Calculated properties

With DFT-HSE06, we obtain for the BiBaS₂F (100) surface (P4/nmm) (film thickness 10.5 Å) a nearest-neighbor distance averaged over all atoms of 2.571 Å, a distance between the top and bottom atomic planes of the slab of 8.997 Å and a shortest nearest-neighbor distance of 2.383 Å.

With r²SCAN+D3(BJ)-ATM, we obtain for the alumina (010) surface (C2/c) (film thickness 11.5 Å) an E_surf of 1.94 J/m². Experimentally, Al2O3 (phase not stated) has a mean surface energy of 0.905 J/m² (face).

Calculations on neutral Ag on the As site in Ag₃AsSe₄ (P4̄3m) (vs. pure elements, 32 atoms/cell) with DFT-r2SCAN yield an energy of formation of 1.08 eV.

Calculations on titanium zinc germanide (Ti₂ZnGe₃) (Amm2) with DFT (LDA) yield a theoretical band gap E_g of 0.00 eV.

With DFT-HSE06, we obtain for Cu at the Ge position in hafnium germanate (I4₁/a) (1-in-4 replacement) a substitution energy of 7.25 eV.

With DFT-PBEsol, we obtain for Ag at the Cu position in zirconium rhodium copper silicide (ZrRhCuSi₂) (I4̄m2) (1-in-5 replacement) a mean density of states in a window of roughly ±0.4 eV centred on E_F of 0.477 states/eV per atom.

With optB88-vdW, we obtain for neutral interstitial C in intermetallic ZrMnPt₂ (P4/mmm) (vs. pure elements, 32 atoms/cell) (remark: doubtful: it includes the strain energy of another functional's geometry) an energy of formation of 1.51 eV.

With DFT-HSE06, we obtain for Pb at the Li position in Ca₂LiNTe (P4/mmm) (1-in-6 replacement) a theoretical E_LUMO − E_HOMO of 0.000 eV.

Calculations on intermetallic Hf₉In₂Ga₂₅ (Imm2) (middle pair) with MACE-MPA-0 (machine-learned potential) yield a binding energy E_b of the defect pair (negative for attraction) of -0.056 eV.

Calculations on the (110) surface of AgTeF6 (Fm-3m) (9.1 Å film) with DFT-r2SCAN (remark: doubtful) yield a vacuum work function of 6.42 eV.

Calculations on CrMnO2F2 (Cmmm) with DFT-HSE06 yield a net spin moment of 1.17 Bohr magnetons per atom.

Calculations on the (101̄1) facet of cadmium lead oxide (CdPbO₃) (R3̄) (film thickness 9.3 Å) with LAK yield an ionization potential (IP) of 6.69 eV.